Computed values

Formula & Case & Functional & Magnetic-ion contribution to the states at the poorer edge of the DMFT gap (0 if there is no gap or a wide band sets it) [%] \\
\hline
spinel CuV$_{2}$S$_{4}$ & double counting: fixed, bands: pbesol, kelvin: 600 & PBEsol+DMFT at 600 K with a fixed double counting & 0.00 \\